First-principles data

formula & space group & case & functional & result \\
\hline
Cd$_{4}$S$_{2}$SeTe & Cm & uniaxial [010] strain of -1.5% & PBEsol & energy relative to the unstrained cell 1.003 meV/atom; uniaxial stress, positive in tension -0.691 GPa \\
Al$_{2}$BiLaO$_{6}$ & R32 & - & PBE & density 7.430 g/cm³; mean distance to the nearest neighbour 2.028 Å; lattice constant a 5.414 Å; lattice constant c 13.15 Å; mean distance from the Bi site to its 3 nearest neighbours 2.413 Å \\
Cu$_{3}$IrN & Pm-3m & - & PBE & density of states within about 0.2 eV of the Fermi level 0.801 states/eV per atom \\
Al$_{2}$Ca & P6/mmm & initially P-3m1 & LDA & computed band gap 0.00 eV \\
SnRuSr$_{2}$O$_{6}$ & I4/m & uniaxial [001] strain of +0.5% & MACE-MPA-0 (machine-learned potential) & energy relative to the unstrained cell 0.181 meV/atom; uniaxial stress, positive in tension 0.876 GPa \\
SiGe & P3m1 & biaxially strained by +3.6% in the (0001) plane & LDA & energy relative to the unstrained cell 30.82 meV/atom; mean in-plane stress, positive in tension 6.193 GPa \\
Mo$_{2}$SeS$_{3}$ & - & 2D sheet & GFN1-xTB (tight binding) & hole mass (harmonic mean over directions) 1.357 m_e \\
Eu3MnTa2O9 & P-3m1 & - & PBE+U & lattice constant a 5.769 Å; lattice constant c 7.112 Å \\